Computed values

| Compound | Symmetry | Theory | Result |
|---|---|---|---|
| SnCrS2 | P2/c, monoclinic | DFT (r2SCAN) | D_calc 4.69 g cm⁻³; decomposition energy (negative if stable) 37 meV/atom; cohesive energy 3.88 eV per atom; Fermi-level density of states 0.19 per eV per atom |
| Cr2CdS3 | Cc, monoclinic | DFT (r2SCAN) | D_calc 3.91 g cm⁻³; decomposition energy (negative if stable) 188 meV/atom; cohesive energy 3.52 eV per atom |
| ErFe4Ge2 | P42/mnm | DFT (r2SCAN) | D_calc 8.47 g cm⁻³; decomposition energy (negative if stable) 63 meV/atom; Fermi-level density of states 0.49 per eV per atom |
| chalcopyrite ZnGeSb2 | - | r²SCAN+rVV10 | D_calc 5.64 g cm⁻³; decomposition energy (negative if stable) 14 meV/atom; cohesive energy 2.85 eV per atom |
| ReNaSiO6 | P-1, triclinic | DFT (r2SCAN) | D_calc 4.09 g cm⁻³; decomposition energy (negative if stable) 32 meV/atom; cohesive energy 5.67 eV per atom |
| IrRuTeO6 | P21/c, monoclinic | r²SCAN+rVV10 | D_calc 8.43 g cm⁻³; decomposition energy (negative if stable) 127 meV/atom; cohesive energy 4.76 eV per atom; Fermi-level density of states 0.09 per eV per atom |
| Zn2HfGeO6 | P21/c | DFT (r2SCAN) | D_calc 6.52 g cm⁻³; decomposition energy (negative if stable) 42 meV/atom; cohesive energy 5.35 eV per atom |
| PrCs3N2 | P-421m, tetragonal | DFT (r2SCAN) | D_calc 2.58 g cm⁻³; decomposition energy (negative if stable) 60 meV/atom; Fermi-level density of states 0.60 per eV per atom |
| NaBi2InSe4 | R-3m | r²SCAN+rVV10 | D_calc 6.61 g cm⁻³; cohesive energy 3.10 eV per atom |
| MoScSbO6 | P21212, orthorhombic | r²SCAN+rVV10 | D_calc 4.96 g cm⁻³; decomposition energy (negative if stable) 23 meV/atom; cohesive energy 5.79 eV per atom |
| In4FeSi5 | Pmm2, orthorhombic | DFT (r2SCAN) | D_calc 5.34 g cm⁻³; cohesive energy 3.77 eV per atom; Fermi-level density of states 0.29 per eV per atom |
| BiSn2Al | P-3, trigonal | r²SCAN+rVV10 | D_calc 6.38 g cm⁻³; decomposition energy (negative if stable) 41 meV/atom; cohesive energy 3.26 eV per atom; Fermi-level density of states 0.17 per eV per atom |
| CuBeO2 | P41212 | r²SCAN+U | D_calc 4.88 g cm⁻³; decomposition energy (negative if stable) 168 meV/atom |
| Sc4As2S3 | I4/mmm, tetragonal | r²SCAN+rVV10 | D_calc 3.76 g cm⁻³; decomposition energy (negative if stable) 136 meV/atom; cohesive energy 5.39 eV per atom; Fermi-level density of states 0.04 per eV per atom |
| GaCoSc | P-62m, hexagonal | DFT (r2SCAN) | D_calc 6.11 g cm⁻³; decomposition energy (negative if stable) 65 meV/atom; cohesive energy 4.32 eV per atom; Fermi-level density of states 0.52 per eV per atom |
| Zn5Au3La | Pnma, orthorhombic | DFT (r2SCAN) | D_calc 11.04 g cm⁻³; decomposition energy (negative if stable) 6 meV/atom; cohesive energy 2.86 eV per atom; Fermi-level density of states 0.24 per eV per atom |